Calculated properties

Crystal & Symmetry & Case & Functional & Remark & Result \\
\hline
Ru2Co & P-62m & - & r2SCAN+rVV10 & - & ΔE$_{f}$ 0.20 eV atom⁻¹ \\
Hg$_{3}$SeSnTe$_{3}$ & P4/mmm & keeping the Pb$_{3}$SnSeTe$_{3}$ lattice & PET-OMAD-S (machine-learned potential) & - & minimum optical phonon frequency ω$_{min}$ at the Γ point (imaginary modes negative) -56.24 cm^-1 \\
ScNi4Au & F-43m & - & SOGGA & without LO-TO splitting & maximum zone-center phonon frequency (no LO-TO splitting) 377 cm^-1 \\
BaP$_{2}$Pd$_{2}$Sr & P$\bar{3}$m1 & - & revTPSS & - & atomic volume 22.9 Å^3/atom \\
Ba$_{2}$O$_{6}$SnZr & P4/mmm & - & DFT-PBEsol & - & elastic stiffness c33 308.4 GPa; elastic stiffness c44 89.32 GPa; ν$_{VRH}$ 0.245; speed of sound (longitudinal, polycrystalline) 6.527 km/s; polycrystalline transverse sound velocity 3.792 km/s; Debye characteristic temperature from elastic data 516.0 K \\
AlCu$_{4}$Ni & P4/mmm & - & r2SCAN+rVV10 & - & atomic volume 11.6 Å^3/atom \\
Bi2AsSe & C2/m & - & WC & - & calculated band gap E$_{g}$ 0.00 eV \\
In$_{4}$SSe$_{3}$ & R3m & -1% [11$\bar{2}$0] uniaxial strain & r2SCAN+D3(BJ)-ATM & - & calculated min. direct gap 0.985 eV \\